formula, system, method, remark, binding energy to the surface (negative if bound) [eV]
"1,2,4-triazole adsorbed on bare θ-TaN(0001), ending in Ta", "coverage 1.12 per nm², intact", r2SCAN+rVV10, "this method missed its lab check; the surface is metastable, as it has a lower form", -3.43